Calculated properties

the reaction cyclo[CH(SiI)CHCHCHCH]* → cyclo[CH(Si)CHCHCHCH]* + I* on Si/Ti-terminated C54-TiSi2(131) (axes a < b < c) by harmonic transition-state theory on rev-vdW-DF2 (remark: this method missed its lab check on barriers) → decadic logarithm of the forward rate coefficient in s⁻¹ at 200 °C 8.9, decadic logarithm of the forward rate coefficient in s⁻¹ at 300 °C 9.5, decadic logarithm of the forward rate coefficient in s⁻¹ at 400 °C 9.9, log10(k_rev/s⁻¹) at 300 °C, per site at unit coverages 2.1
zinc-blende AlAs (F-43m), Cr on Al's site, net spin 3 μB at charge 0 and 4 μB at charge -1 by r2SCAN + one-dimensional multiphonon theory with HSE06 coupling (remark: from an extrapolated curve; other routes probably dominate; such values missed their lab check badly, and real capture can be far faster) → electron trapping cross-section at 300 K, direct multiphonon mechanism, trap charge 0 before capture 3.4e-21 cm²
pristine platinum (111) substrate, N atom (bonded to 2 H and C) of intact adsorbed aniline, adsorbate coverage of 0.94 per nm² by RPBE ΔSCF on r2SCAN+rVV10 geometries (remark: not checked against measurements) → core-level N 1s binding-energy shift (relative to N bonded to 2 H and C in gaseous aniline, after adding the adsorbate-free surface's work function) -0.37 eV
disilicon dinitride oxide (Cmc21), O_N center, μ_tot(q = -1) = 0 μB, μ_tot(q = -2) = 1 μB, q = -2 in a metastable atomic configuration by DD-r2SCAN (remark: one charge is never the lowest (negative U); such values missed their lab check) → emission bandwidth at 0 K for hole capture by a center of charge -2 0.67 eV
β-Si3N4(0001) surface terminated with 6.0 NH2 and 6.0 NH per nm², band of the twist of NH2 bonded to Hf and Si (mixed with the wag of NH2 bonded to Hf and Si; 2 modes per cell) at the reacting site before the step N-H* + N-HfCl3* → (N)2HfCl2* + HCl (earlier: HfCl4 binds at N-H and loses Cl as HCl), cell area 1.5 nm² by r2SCAN+rVV10 → fraction of the band's vibrational character from the assigned motion 67 %
diamond cubic Si (Fd-3m), Ge on Si's site next to interstitial N, net spin 1 μB at charge 0 and 0 μB at charge -1, in a metastable form at charge -1 by DFT-HSE06 → (0/-) acceptor level above the valence band 1.04 eV, (0/-) acceptor level below the conduction band 0.10 eV
a-InGaZnO4, Zn atom (neighbours O at 1.96, 1.99, 2.12 and 2.43 Å; H at 1.62 Å; nearest metal Ga at 2.78 Å; 1.62 Å from the defect) at an O vacancy with one H 2.1 Å away (charge -1; as H on metal; the missing O was bonded to 1 Ga and 2 Zn; the metals nearest to the vacant site are Zn at 1.4 Å, Ga at 1.6 Å, Zn at 2.8 Å, Zn at 3.4 Å and Zn at 3.6 Å) by HSE06 ΔSCF on r2SCAN geometries (remark: not checked against measurements; a learned potential made the glass; metals trap two of the electrons, and in HSE06 such forms are almost never as stable as charge +1; without the cell's charged background, about 0.2 eV higher per unit of positive charge) → Zn 2p core-level shift (CLS) from the mean Zn binding energy in the pristine film -0.46 eV
OH-covered SiO2 (0001) surface (α-quartz model) with 9.7 silanediol-type hydroxyls per nm², counted as OH, etch step (*O)SiF3 + HF(g) + HF(g) → *OH + HF(g) + SiF4(g) (HF breaking the last Si-O back bond, with a second HF as the proton's relay; once the site has reacted with 1 HF), 1.44 nm² surface cell by ωB97M-V//r2SCAN+rVV10 (remark: r2SCAN+rVV10 missed its lab check on barriers; a higher saddle may lie on the way; other bonds change too; the saddle covers only a later part of the step; the saddle covers only part of the step) → reverse activation barrier relative to an intermediate 0.62 eV